{"formula": "CdSe", "sg": "P4_2/mnm", "xc": "HSE06", "computed band gap [eV]": 1.69, "expt.": "CdSe (wurtzite, P63mc): band gap = 1.73 eV"}
{"formula": "YSc4Ir5", "sg": "P4/mmm", "xc": "r²SCAN", "elastic constant C11 [GPa]": 260, "elastic constant C12 [GPa]": 99.9, "elastic constant C13 [GPa]": 147, "elastic constant C33 [GPa]": 234, "elastic constant C44 [GPa]": 79.2, "elastic constant C66 [GPa]": 77.2}
{"formula": "Ni2InGeO6", "sg": "P1", "xc": "r2SCAN+U shifted to the HSE06 gap", "long-wavelength limit of the optical refractive index n∞": 2.34, "ε∞": 5.47, "RI at 589 nm": 3.03, "optical birefringence (λ → ∞)": 0.419, "Δn(589 nm)": 1.222, "direct optical absorption onset E_onset at 1 μm⁻¹ [eV]": 2.12}
{"formula": "Cs3PaU2As6", "sg": "C2/m", "xc": "r2SCAN+rVV10", "⟨V_Bader⟩(Cs) [Å^3]": 38.4, "⟨V_Bader⟩(Pa) [Å^3]": 22.1, "⟨V_Bader⟩(U) [Å^3]": 21.8, "⟨V_Bader⟩(As) [Å^3]": 35.2}
{"formula": "C7H10F6O3", "sg": "P2_1", "xc": "r2SCAN+rVV10", "electron effective mass m* along a direction tilted 13° from the reciprocal axis a* [mₑ]": 1.0, "me* along b [mₑ]": 1.5, "electron effective mass me* at 13° from c [mₑ]": 2.5}
{"formula": "Cs2SrP2O6", "sg": "R-3m", "xc": "r²SCAN", "K0 [GPa]": 62}
{"formula": "GaTiV3Se8", "sg": "R3m", "xc": "r²SCAN", "enthalpy of formation [eV atom⁻¹]": -1.04}
{"formula": "TbAl2Ge2", "sg": "P-3m1", "xc": "r²SCAN", "real part of the relative permittivity at 633 nm": 7.1, "imaginary relative permittivity (2nk) at 633 nm": 14}